First-principles data

LDA gives Ta$_{2}$NbB$_{2}$ (P4/mbm) (remark: doubtful: it includes the strain energy of another functional's geometry) a mixing energy relative to Nb$_{3}$B$_{2}$ and Ta$_{3}$B$_{2}$ in the P4/mbm structure of 3.233 meV/atom.